DFT results

Compound, Case, Theory, Remark, Result
Cu(P(CH3)3)(acac) adsorbed on Al/Cu-terminated θ-CuAl2(101), acac: acetylacetonate, optB88-vdW//rev-vdW-DF2, "the same calculation in rev-vdW-DF2 missed its lab check on binding energies; some starts fell apart, so it may be short-lived", harmonic free energy of adsorption at 10 Pa (200 °C) -1.38 eV; harmonic free energy of adsorption at 10 Pa (300 °C) -1.08 eV; harmonic free energy of adsorption at 10 Pa (400 °C) -0.78 eV
RuF3(ads) on RuAl(110) with Al/Ru termination, -, r²SCAN+rVV10//rev-vdW-DF2, the same calculation in rev-vdW-DF2 missed its lab check on binding energies; the slab's lower magnetic state isn't used, harmonic free energy of adsorption at 10 Pa (200 °C) -3.70 eV; harmonic free energy of adsorption at 10 Pa (300 °C) -3.39 eV; harmonic free energy of adsorption at 10 Pa (400 °C) -3.09 eV
RhCl3(ads) on Rh(100), -, optB88-vdW//rev-vdW-DF2, "the same calculation in rev-vdW-DF2 missed its lab check on binding energies; a pose with a barely broken bond is lower; some starts fell apart, so it may be short-lived", harmonic free energy of adsorption at 10 Pa (200 °C) -3.64 eV; harmonic free energy of adsorption at 10 Pa (300 °C) -3.35 eV; harmonic free energy of adsorption at 10 Pa (400 °C) -3.05 eV
CH3CCH* on Al-terminated D0₂₃ (tI16) ZrAl3(110), -, RPBE//rev-vdW-DF2, the same calculation in rev-vdW-DF2 missed its lab check on binding energies, harmonic free energy of adsorption at 10 Pa (200 °C) -0.20 eV; harmonic free energy of adsorption at 10 Pa (300 °C) 0.07 eV; harmonic free energy of adsorption at 10 Pa (400 °C) 0.33 eV
CH3N(CH3)CH2CH2NCH2 on Al-terminated Ni2Al3(10-11), -, optB88-vdW//rev-vdW-DF2, the same calculation in rev-vdW-DF2 missed its lab check on binding energies, harmonic free energy of adsorption at 10 Pa (200 °C) -1.64 eV; harmonic free energy of adsorption at 10 Pa (300 °C) -1.32 eV; harmonic free energy of adsorption at 10 Pa (400 °C) -1.00 eV
H2O2(ads) on Pt(111), -, optB88-vdW//rev-vdW-DF2, "the same calculation in rev-vdW-DF2 missed its lab check on binding energies; some starts fell apart, so it may be short-lived", harmonic free energy of adsorption at 10 Pa (200 °C) 0.59 eV; harmonic free energy of adsorption at 10 Pa (300 °C) 0.81 eV; harmonic free energy of adsorption at 10 Pa (400 °C) 1.03 eV
PF3 adsorbed on Al-terminated NiAl(100), -, rev-vdW-DF2, this method missed its lab check on binding energies, harmonic free energy of adsorption at 10 Pa (200 °C) -1.13 eV; harmonic free energy of adsorption at 10 Pa (300 °C) -0.89 eV; harmonic free energy of adsorption at 10 Pa (400 °C) -0.65 eV
C(CCH2)CHCHCHCH ring adsorbed on Co/Si-terminated CoSi2(110), -, rev-vdW-DF2, this method missed its lab check on binding energies, harmonic free energy of adsorption at 10 Pa (200 °C) -1.42 eV; harmonic free energy of adsorption at 10 Pa (300 °C) -1.09 eV; harmonic free energy of adsorption at 10 Pa (400 °C) -0.77 eV
Ir(EtCp)(cod) adsorbed on Ir(100), "cod: 1,5-cyclooctadiene", rev-vdW-DF2, this method missed its lab check on binding energies, harmonic free energy of adsorption at 10 Pa (200 °C) -0.42 eV; harmonic free energy of adsorption at 10 Pa (300 °C) -0.13 eV; harmonic free energy of adsorption at 10 Pa (400 °C) 0.16 eV
Al(C2H5)2I adsorbed on Al-terminated γ-TiAl(110), -, optB88-vdW//rev-vdW-DF2, "the same calculation in rev-vdW-DF2 missed its lab check on binding energies; some starts fell apart, so it may be short-lived", harmonic free energy of adsorption at 10 Pa (200 °C) -0.07 eV; harmonic free energy of adsorption at 10 Pa (300 °C) 0.21 eV
Hdmap adsorbed on Al/Cu-terminated η2-CuAl(001) (axes b < c < a), Hdmap: 1-dimethylamino-2-propanol, rev-vdW-DF2, this method missed its lab check on binding energies, harmonic free energy of adsorption at 10 Pa (200 °C) -0.05 eV; harmonic free energy of adsorption at 10 Pa (300 °C) 0.24 eV; harmonic free energy of adsorption at 10 Pa (400 °C) 0.53 eV
adsorbed CH3CH(CH3)NCCH2 on Ni–Si-terminated NiSi(010) (lattice constants ordered b < a < c), -, optB88-vdW//rev-vdW-DF2, the same calculation in rev-vdW-DF2 missed its lab check on binding energies, harmonic free energy of adsorption at 10 Pa (200 °C) -1.39 eV; harmonic free energy of adsorption at 10 Pa (300 °C) -1.08 eV; harmonic free energy of adsorption at 10 Pa (400 °C) -0.78 eV
CH3C(CH2)CH3(ads) on Ni(111), -, r²SCAN+rVV10//rev-vdW-DF2, the same calculation in rev-vdW-DF2 missed its lab check on binding energies, harmonic free energy of adsorption at 10 Pa (200 °C) -0.06 eV; harmonic free energy of adsorption at 10 Pa (300 °C) 0.21 eV; harmonic free energy of adsorption at 10 Pa (400 °C) 0.47 eV
SiBr3N(CH3)2 on (110)-oriented tetragonal MoSi2 with a mixed Mo/Si terminating layer, -, rev-vdW-DF2, this method missed its lab check on binding energies; an adsorbate has partly split, harmonic free energy of adsorption at 10 Pa (200 °C) -0.91 eV; harmonic free energy of adsorption at 10 Pa (300 °C) -0.64 eV; harmonic free energy of adsorption at 10 Pa (400 °C) -0.37 eV
SiBr3CH3 adsorbed on Si-terminated Mo5Si3(110), -, rev-vdW-DF2, "this method missed its lab check on binding energies; an adsorbed state has a lower form, perhaps behind a barrier", harmonic free energy of adsorption at 10 Pa (200 °C) 0.81 eV; harmonic free energy of adsorption at 10 Pa (300 °C) 1.07 eV; harmonic free energy of adsorption at 10 Pa (400 °C) 1.32 eV
Si(CH3)3(OH)(ads) on W(110), -, rev-vdW-DF2, this method missed its lab check on binding energies, harmonic free energy of adsorption at 10 Pa (200 °C) 0.22 eV; harmonic free energy of adsorption at 10 Pa (300 °C) 0.47 eV; harmonic free energy of adsorption at 10 Pa (400 °C) 0.72 eV
Si/Ti-terminated Ti5Si3(0001) with adsorbed Ti(CH3CH(CH3)O)4, -, rev-vdW-DF2, this method missed its lab check on binding energies, harmonic free energy of adsorption at 10 Pa (200 °C) -1.88 eV; harmonic free energy of adsorption at 10 Pa (300 °C) -1.50 eV; harmonic free energy of adsorption at 10 Pa (400 °C) -1.13 eV
SiH2Br2(ads) on the mixed Sc–Si termination of ScSi(010) (unit cell edges c < a < b), -, optB88-vdW//rev-vdW-DF2, "the same calculation in rev-vdW-DF2 missed its lab check on binding energies; an adsorbate has partly split; some starts fell apart, so it may be short-lived", harmonic free energy of adsorption at 10 Pa (200 °C) -2.11 eV; harmonic free energy of adsorption at 10 Pa (300 °C) -1.87 eV; harmonic free energy of adsorption at 10 Pa (400 °C) -1.63 eV
CH3Br adsorbate on the Si-terminated (021) surface of ZrSi2 (axis setting c < a < b), -, optB88-vdW//rev-vdW-DF2, the same calculation in rev-vdW-DF2 missed its lab check on binding energies, harmonic free energy of adsorption at 10 Pa (200 °C) 0.51 eV; harmonic free energy of adsorption at 10 Pa (300 °C) 0.73 eV; harmonic free energy of adsorption at 10 Pa (400 °C) 0.95 eV
Al(Me-amd)(C2H5)2 adsorbed on Al/Co-terminated CoAl(110), "Me-amd: N,N'-dimethylacetamidinate", rev-vdW-DF2, this method missed its lab check on binding energies, harmonic free energy of adsorption at 10 Pa (200 °C) -0.27 eV; harmonic free energy of adsorption at 10 Pa (300 °C) 0.08 eV
Si2Cl6 adsorbed on Si/Ti-terminated C54-TiSi2(131) (axes a < b < c), -, r²SCAN+rVV10//rev-vdW-DF2, the same calculation in rev-vdW-DF2 missed its lab check on binding energies, harmonic free energy of adsorption at 10 Pa (200 °C) 0.11 eV; harmonic free energy of adsorption at 10 Pa (300 °C) 0.37 eV; harmonic free energy of adsorption at 10 Pa (400 °C) 0.63 eV